Compound & System & Method & Remark & Result \\
\hline
freestanding HfO2 membrane with (001) faces and 6 cation layers, derived from the polar oIII polymorph (Pca2_1) & P_s along c, 1 × (F⁻ on the + face, H⁺ on the − face) adsorbed per cell of area 26 Å² & one-shot HSE06 on r2SCAN+rVV10 orbitals and geometries & this method missed its lab check; sensitive to the arrangement of H; the k-mesh can miss a band edge & ionisation energy (from the bulk band edge, polarization's positive face) 7.53 eV; ionisation energy (from the bulk band edge, polarization's negative face) 7.61 eV \\
isolated slab with 5 metal-atom layers built from bulk P42/nmc ZrO2 in the (101) orientation & indexed with a = 3.6 Å, b = 3.6 Å, c = 5.2 Å, 1 × (O → 2 F) per 45 Å² surface cell on each side & r2SCAN+rVV10 & not checked against measurements; the k-mesh can miss a band edge & ionisation energy (mean of both faces) 8.19 eV; electron affinity (mean of both faces) 3.62 eV; calculated band gap (counting any surface states) 4.56 eV \\
freestanding Hf0.5Zr0.5O2 membrane with (110) faces and 3 cation layers, derived from the polar oIII polymorph (Pca2_1) & P ∥ c, alternating Hf/Zr planes, unpassivated & one-shot HSE06 on r2SCAN+rVV10 orbitals and geometries & not checked against measurements; it may have no barrier to the lower form; only metastable; the k-mesh can miss a band edge & ionisation energy (face with the higher vacuum level) 5.91 eV; ionisation energy (face with the lower vacuum level) 5.88 eV; electron affinity (face with the higher vacuum level) 1.60 eV; electron affinity (face with the lower vacuum level) 1.57 eV; calculated band gap (counting any surface states) 4.31 eV \\